crystal  space group  case  method  nearest-neighbor distance of Cr at the dislocation core [Å]  Löwdin atomic charge of Cr at the dislocation core [e]  separation between the most favourable binding site and the centre of the dislocation core [Å]  Voronoi excess volume of its most favourable core site before segregation [%]
W  Im-3m  Cr on W's site at the 1/2⟨111⟩ 71° mixed dislocation, Burgers vector 1/2⟨111⟩, line along ⟨111⟩, glide plane (110), one defect per 8.2 Å of line  GGA-PBEsol  2.39  0.30  1.3  -3.1